Simulation summary

| compound | system | theory | remark | polar soft-mode frequency ω_SM along a [1/cm] | wavenumber of the soft transverse optical phonon polarised along b [1/cm] | c-axis soft-mode frequency [1/cm] | relative weight of the soft mode in the phonon part of the permittivity (E ∥ a) | fraction of the b-axis ionic permittivity due to the soft mode | soft-mode fraction of the ionic dielectric tensor component ε_ion,cc |
|---|---|---|---|---|---|---|---|---|---|
| rock-salt BaO with 2 Ca for Ba in 16 formula units | one quasi-random cell, stress-free, space group Fmm2, pseudocubic axes a ≤ b ≤ c | DFT-PBEsol | the same calculation in r2SCAN+rVV10 missed its lab check; functionals disagree on whether it's polar; the cell is polar, so this may be a frozen ferroelectric's response | 26 | 26 | 106 | 0.47 | 0.47 | 0.11 |
| Be-doped rock-salt ZnO (1 Be replacing Zn in 16 formula units) | stress-free, space group R3m, pseudocubic axes a ≤ b ≤ c | r2SCAN+rVV10 | this method missed its lab check | 269 | 269 | 269 | 0.23 | 0.23 | 0.23 |
| SrZrO3 (perovskite, 8 f.u.) with 1 N-for-O and 1 F-for-O substitutions | lowest arrangement found, stress-free, space group P1, pseudocubic axes a ≤ b ≤ c | DFT-PBEsol | the same calculation in r2SCAN+rVV10 missed its lab check; the cell is polar, so this may be a frozen ferroelectric's response | 206 | 199 | 140 | 0.22 | 0.10 | 0.12 |
| rutile TiO2 with 1 Sc for Ti and 1 interstitial Li in 16 formula units | lowest arrangement found, stress-free, space group P1, the ideal rutile cell's axes a ≤ b | DFT-PBEsol | the same calculation in r2SCAN+rVV10 missed its lab check; the rutile cell can't hold a distortion that may lower it; the cell is polar, so this may be a frozen ferroelectric's response; undoped rutile TiO2 comes out much too soft | 57 | 57 | 60 | 0.27 | 0.16 | 0.20 |